| Compound | Symmetry | Case | Method | Result |
|---|---|---|---|---|
| CaO$_{2}$(100) slab | Pna2$_{1}$, No. 33 | 10.5 Å thick film | PBEsol | surface energy 1.2 J/m² |
| Hf$_{2}$ZrTaS$_{8}$ | C2/m, No. 12 | neutral zirconium antisite on the hafnium site, 36-atom supercell | vdW-DF-cx | density of states within about 0.4 eV of the Fermi energy 0.308 states/eV per atom |